DFT results

1. SiGe2N4 (space group P21/m), +2% biaxial strain in the (010) plane: PBEsol cell volume per atom 12 Å³/atom